With PBEsol, we obtain for the (100) surface of TiPd₂Au₄ [C2/m, No. 12] (4.5-Å-thick slab) a surface energy of 1.60 J m-2. With PBEsol, we obtain for a substitutional B impurity at the C site (site 2 of 2) in TaMoCN [P3m1, No. 156] (25% B doping) an electronic density of states near the Fermi level (within about 0.4 eV) of 0.422 states/eV per atom. Calculations on the (110) surface of Ga-III [I4/mmm] (14.0 Å film) with MVS (remark: doubtful) yield an electronic density of states near the Fermi level (within about 0.2 eV) of 0.400 states/eV per atom. Calculations on the (311) surface of VCo3 [Pm-3m] (5.2 Å film) with MEAM (force field) yield a surface energy of 2.39 J m-2. With r2SCAN, we obtain for Sn substituting for Bi (site 1 of 3) in Bi4Se3O4 [Amm2] (8.33% Sn) a unit-cell edge length a of 8.361 angstrom, a length of lattice vector b of 3.845 angstrom, a cell parameter along the c axis of 13.86 angstrom, a mean dopant–neighbour distance over the 4 closest atoms of 2.302 angstrom and a volumetric strain based on volume per atom of 2.112 %. With LDA, we obtain for As substituting for Sb (site 1 of 3) in In8P5Sb3 [Pm] (1 in 6) a calculated energy of the lowest unoccupied state relative to the highest occupied state of 0.000 eV. With DSH, we obtain for a substitutional Sb impurity at the Si site in Cu₂CdSiSe₂Te₂ [C2, No. 5] (on 1 of 5 sublattice sites) (remark: doubtful) a calculated largest gap near EF of 0.492 eV, a calculated energy of the lowest unoccupied state relative to the highest occupied state of 0.492 eV and a net spin magnetisation per cell of 1 μ_B. Calculations on a substitutional Pt impurity at the Pd site in Ba₈Pd₃Cu [R3̄m, No. 166] (on 1 of 6 sublattice sites) with r2SCAN yield an electronic density of states near the Fermi level (within about 0.4 eV) of 0.763 states/eV per atom. Calculations on the (10-10) surface of Y3CBi [P63/mmc] (11.7 Å film) with LDA yield a work function of 3.08 eV. Calculations on a substitutional Bi impurity at the Te site (site 1 of 2) in Cd₆SSe₃Te₂ [Pm, No. 6] (on 1 of 8 sublattice sites) with r2SCAN yield a substitutional energy of 2.10 eV. With PBEsol, we obtain for the (100) surface of Zr₂Al₃ [Fdd2, No. 43] (11.9-Å-thick slab) a calculated band-gap energy of 0.00 eV. With HSE06, we obtain for scheelite LuVO₄ a formation enthalpy of -3.10 eV atom⁻¹. With HSEsol, we obtain for the (112̄0) surface of Y₅N [R3̄m, No. 166] (5.2-Å-thick slab) a work function of 3.01 eV. With r2SCAN, we obtain for a substitutional Zn impurity at the B site in chalcopyrite CuBSe₂ (on 1 of 8 sublattice sites) a unit-cell edge length a of 5.319 angstrom, a cell parameter along the c axis of 9.881 angstrom, a mean dopant–neighbour distance over the 4 closest atoms of 2.375 angstrom and a volumetric strain based on volume per atom of 3.373 %. With HSE12, we obtain for Ti₁₀ON [P1̄, No. 2] an electronic density of states near the Fermi level (within about 0.4 eV) of 0.391 states/eV per atom. With r2SCAN+rVV10, we obtain for CoNi₂Al₄ [R3̄m, No. 166] a formation enthalpy of -0.60 eV atom⁻¹. Calculations on the (110) surface of Pd₈Zn₂Sb [C2/m, No. 12] (3.9-Å-thick slab) with r2SCAN+SOC (remark: doubtful: it includes the strain energy of another functional's geometry) yield a surface energy of 1.59 J m-2. With r2SCAN, we obtain for the (010) surface of Ba₃IrO₆ [C2/m, No. 12] (12.0-Å-thick slab) (remark: not the ground state) a surface energy of 0.77 J m-2. Calculations on the (100) surface of MoNi₂Si₂ [P4/mbm, No. 127] (6.7-Å-thick slab) with HSE06 yield a calculated band-gap energy of 0.00 eV. Calculations on a substitutional As impurity at the Bi site (site 2 of 2) in MgFeBi₂O₆ [R3, No. 146] (on 1 of 8 sublattice sites) with r2SCAN yield an electronic density of states near the Fermi level (within about 0.4 eV) of 0.095 states/eV per atom, a spin polarization near EF of 91.28 %, a net spin magnetisation per cell of 18 μ_B and a maximum spin magnetic moment on a single atom of 3.966 μ_B. With r2SCAN, we obtain for a substitutional La impurity at the Y site in YNiGe [Pnma, No. 62] (on 1 of 8 sublattice sites) a substitutional energy of 0.64 eV. Calculations on Cd5S2SeTe2 [Cm] with PBEsol yield a volume of 28.9 Å3/atom. Calculations on a neutral missing O atom (site 1 of 4) in Cs₂V₅O₁₃ [I4mm, No. 107] (40-atom supercell) with HSE06 yield a calculated largest gap near EF of 1.213 eV, a calculated energy of the lowest unoccupied state relative to the highest occupied state of 0.310 eV, a net spin magnetisation per cell of 4 μ_B and a maximum spin magnetic moment on a single atom of 2.253 μ_B. With PBEsol, we obtain for the (111) surface of SmTl₃ [Pm3̄m, No. 221] (5.5-Å-thick slab) a work function of 3.50 eV.